Computed values

aqueous equilibrium [FeF3(H2O)2]⁻ ⇌ [FeF3(OH)]²⁻ + H2O + H⁺ by r2SCAN-D4/SMD//B3LYP-D4 with no outer waters and a literature proton hydration energy (remark: the same calculation in ωB97M-V/SMD missed its lab check; the method's mean absolute error on like measurements is 4.0 log units) → pKa value at 25 °C 13.0
Al solute at the Σ9 (114)[1$\bar{1}$0] STGB in fcc Cu, 0.92 solute atoms per nm² by RPBE (remark: the same calculation in r2SCAN missed its lab check; a lower structure may exist) → segregation energy at the most stable site, relative to the most stable site in bulk Cu (negative = bound) -0.03 eV
NbS$_3$-HP (space group P2$_1$/m, No. 11), r2SCAN structure, axes b < a < c by HSE06 (remark: without dispersion, so weakly bound layers or chains may lie too far apart) → ⟨v$_F$⟩ 5.96 ×10⁵ m/s
layered hexagonal (held flat) Al0.67Sc0.33N with B on 16.7% of the cation sites, clamped to the wurtzite phase's (0001) plane at 0% biaxial strain, one quasi-random Al24Sc16B8N48 cell by r2SCAN (remark: not checked against measurements) → energy relative to the wz film 208.5 meV per formula unit
Y dopant on the Ga sublattice at the (21$\bar{3}$0)-plane 180° domain wall in wurtzite GaN, an IDB* with a kink every 2½ cells, whose step moves those kinks, charge 0, one defect per 87 Å² of wall by r2SCAN on r2SCAN+rVV10 geometries (remark: not checked against measurements) → E$_b$ to the domain wall (positive if attractive) 0.149 eV, absolute domain-to-domain energy difference of the defect 0.000 eV
monoclinic HfO$_2$, substitutional bismuth impurity at the hafnium site (Bi$_\text{Hf}$), net spin 0 μB at charge +1 and 1 μB at charge 0 by HISS (remark: one charge is never the lowest (negative U); such values missed their lab check) → reorganization energy in charge state +1, from the optimized geometry of charge state 0 1.20 eV, mean number of phonons emitted (Huang–Rhys factor) on relaxing in charge state +1 from the charge 0 geometry 20, effective phonon frequency ħΩ for charge state +1 in the +1/0 configuration coordinate diagram 56 meV, reorganization energy in charge state 0, from the optimized geometry of charge state +1 1.31 eV, mean number of phonons emitted (Huang–Rhys factor) on relaxing in charge state 0 from the charge +1 geometry 23, effective phonon frequency ħΩ for charge state 0 in the +1/0 configuration coordinate diagram 53 meV
NH$_3$* dissociation to NH$_2$* and H* on the Rh(111) surface at a Cp precoverage of 1.9 nm⁻², 1.57 nm² cell by RPBE//rev-vdW-DF2 → activation energy from the adsorbed reactant 1.36 eV, reverse reaction barrier with respect to separately adsorbed products 1.15 eV, energy of the activated complex relative to the reactant in the gas phase 1.08 eV
gas-phase dissociative ionization e⁻ + InMe(OEt) → In(OEt)⁺ + CH3 + 2 e⁻ by B2GP-PLYP-D3(BJ)//ωB97X-D3(BJ) (remark: not checked against measurements) → thermodynamic energy threshold E$_{thr}$ at 0 K 8.82 eV
beta-Ga$_2$O$_3$, substitutional tungsten impurity at the gallium site (W$_\text{Ga}$), on the Ga site with 6 O neighbours at a mean 2.00 Å, net spin 2 μB at charge +1 and 3 μB at charge 0 by HISS (remark: this method missed its lab check) → E(+1/0) - E$_{VBM}$ 4.60 eV, E$_{CBM}$ - E(+1/0) 0.79 eV
amorphous SiO2 with 4.1 OH per nm², reaction O-H* + (O)2Hf(NEtMe)2* → (O)3Hf(NEtMe)* + HNEtMe (later ligand exchange; following O-H* + Hf(NEtMe)4 → O-Hf(NEtMe)3* + HNEtMe and then O-H* + O-Hf(NEtMe)3* → (O)2Hf(NEtMe)2* + HNEtMe; the grafted Hf is bonded to two O of the surface), 1.45 nm² cell by HSE06-D3(BJ)//r2SCAN+rVV10 (remark: not checked against measurements; one patch of a glass that a learned potential made) → ΔE$_r$ at the best site identified, products at infinite separation 0.25 eV
clean C54-TiSi$_2$(001), tricarbonyl(trimethylenemethane)ruthenium adsorbed on a full inhibitor layer of butylphosphonic acid (bound by BuPO3H2 → PC4H10O3* + H*; 3.8 per nm²), 1.57 nm² cell by transition-state theory on rev-vdW-DF2//r2SCAN+rVV10 (remark: not checked against measurements; the slab has a lower form; with estimated vibrations) → Arrhenius parameter E$_a$ of molecular desorption at 250 °C 0.51 eV, common logarithm of k$_{des}$ in s⁻¹ for the molecularly adsorbed species leaving intact at 150 °C 11.5, common logarithm of k$_{des}$ in s⁻¹ for the molecularly adsorbed species leaving intact at 250 °C 12.7
amorphous In-Ga-Zn oxide (In:Ga:Zn = 2:2:1), O atom (neighbours In at 2.02 Å (which has 5 O), In at 2.06 Å (5 O), In at 2.32 Å (6 O)), defect-free, quenched sample 3, 1 eV broadening, energy scale calibrated to ZnO's measured peak by LAK with a full core hole on r2SCAN geometries (remark: not checked against measurements; a learned potential made the glass) → O K-edge absorption cross section at the 1st of 2 peaks 0.99 Mb, maximum cross-section σ$_{max}$ of O K-edge absorption peak 2 of 2 0.53 Mb
amorphous In-Ga-Zn oxide (In:Ga:Zn = 4:2:3), O atom (bonded to 1 In and 3 Zn at 1.96 to 2.18 Å), defect-free, quenched sample 6 by LAK on r2SCAN geometries (remark: such values missed their lab check; a learned potential made the glass) → ¹⁷O quadrupole coupling C_Q (eQV_zz/h) 1.31 MHz
perovskite SrTiO3, (001) film clamped to the lattice of CaRuO3, space group I4cm by LDA (remark: not checked against measurements) → strain energy relative to the unstrained cell 42.7 meV per formula unit, in-plane stress (σ$_{xx}$ + σ$_{yy}$)/2 (tensile positive) -6.4 GPa, biaxial misfit strain (+ tensile, − compressive) -2.11 %
amorphous InGaZnO$_4$, Zn atom (bonded to 4 O; 3.07 Å from the defect) at an O vacancy holding two H (charge +2; as one H on metal and a hydroxyl; the missing O was bonded to 1 In and 2 Ga; nearest metals Ga at 1.9 Å, Ga at 2.1 Å, In at 2.3 Å, Zn at 2.9 Å and Zn at 3.1 Å) by LAK on r2SCAN geometries (remark: such values missed their lab check; a learned potential made the glass; includes a lasting rearrangement of the glass) → C_Q (e²qQ/h) of ⁶⁷Zn -24.9 MHz
Cl substituting for one Si atom at a depth of 1.9 Å in Si-terminated TaSi$_2$(10$\bar{1}$2), Cl relaxes off the site by RPBE on rescaled rev-vdW-DF2 geometries (remark: the same calculation in rev-vdW-DF2 missed its lab check on pure metals; a host atom moved far off its site; metastable, as a structure with a displaced host atom lies lower) → Cl_Si defect formation energy with chemical potentials fixed by gas-phase HCl minus ½ H$_2$ for Cl and the elemental solid for Si 2.32 eV, segregation energy ΔE$_{seg}$ referenced to a like site 4.2 Å beneath the surface (negative values favour this site) -1.60 eV
elementary step CNH* → NH* + C* on the silicon-terminated (011) surface of IrSi (indexed with b < a < c) by harmonic transition-state theory on rev-vdW-DF2 (remark: this method missed its lab check on barriers) → log10 k$_{fwd}$ (s⁻¹) at 200 °C -10.3, log10 k$_{fwd}$ (s⁻¹) at 300 °C -6.2, log10 k$_{fwd}$ (s⁻¹) at 400 °C -3.3, 300 °C reverse rate constant per site at unit coverages, log10(k/s⁻¹) 8.4
amorphous In-Zn oxide (In:Zn = 1:3), Zn atom (bonded to 5 O; 3.77 Å from the defect) at an O vacancy (charge 0; the missing O was bonded to 2 In and 2 Zn; nearest metals Zn at 1.6 Å, Zn at 1.8 Å, In at 1.9 Å, In at 2.8 Å and Zn at 2.9 Å) by r2SCAN (remark: such values missed their lab check; a learned potential made the glass) → C_Q (e²qQ/h) of ⁶⁷Zn 15.0 MHz, asymmetry parameter of the nuclear quadrupole interaction 0.28
amorphous Al2O3 with 7.2 OH per nm², reaction O-H* + MoO2Cl2 → O-MoO2Cl* + HCl at a full inhibitor layer of CF3COOH (bound by CF3COOH + OH* → C2O2F3* + H2O; 3.6 per nm²), less one molecule per cell,, 1.11 nm² cell by r2SCAN+rVV10 (remark: one patch of a glass that a learned potential made; the slab has a lower form) → Bader charge on the reacting H atom in the transition state 0.53 e, Bader charge on the reacting Mo atom in the transition state 2.61 e, Bader charge on the reacting Cl atom in the transition state -0.65 e
Si(110), with one H on each top Si atom, etch step (*Si)(*SiH)2SiH + H2(g) → (*SiH)2SiH2 + *SiH (H2 breaking the Si-Si back bond), 1.25 nm² cell by transition-state theory on rev-vdW-DF2//r2SCAN+rVV10 (remark: r2SCAN+rVV10 missed its lab check on barriers) → log10 of the rate of passage through the TS in s⁻¹ per free site from the gas-phase reactant at 1 Torr and 25 °C -40.0, log10 of the rate of passage through the TS in s⁻¹ per free site from the gas-phase reactant at 1 Torr and 250 °C -20.8, log10 of the rate of passage through the TS in s⁻¹ per free site from the gas-phase reactant at 1 Torr and 600 °C -10.6
halite-type AlN with yttrium replacing 25% of the host cations, stress-free, one quasi-random Al36Y12N48 cell by HSE06 on r2SCAN+rVV10 geometries (remark: the same calculation in r2SCAN+rVV10 missed its lab check) → energy relative to the wurtzite phase 346.9 meV per formula unit
Pt2Al3 (space group P-3m1) by RPBE + defect scattering theory (remark: not checked against measurements; spin-orbit coupling would change it) → ρ$_0$ per at.% of excess Pt, dilute limit, excess accommodated by Pt interstitials 26.0 uOhm cm
gas-phase dissociative ionization e⁻ + pyrazine → C4H3N2⁺ (SMILES [c]1cnccn1) + H + 2 e⁻ by CCSD(T)//ωB97X-D3(BJ) → thermodynamic energy threshold E$_{thr}$ at 0 K 12.52 eV
amorphous Si$_3$N$_4$ surface with 4.3 NH$_2$ nm⁻² and 4.3 NH nm⁻², trichloro(cyclopentadienyl)hafnium adsorbed, 1.16 nm² cell by r2SCAN+rVV10 (remark: one patch of a glass that a learned potential made; the slab has a lower form) → shortest Hf–N distance between the molecule and the surface (Hf in the molecule, N in the surface) 2.36 angstrom, shortest Cl–H distance between the molecule and the surface (Cl in the molecule, H in the surface) 2.18 angstrom, Δd$_{max}$(Hf–Cl)/d$_0$ upon adsorption 10 %, net charge of the adsorbed molecule by Bader charge analysis -0.14 e